Calculated properties

Calculations on Hf2VMn3 (P63/mmc) with r2SCAN yield a total magnetic moment per atom of 0.6 μB per atom.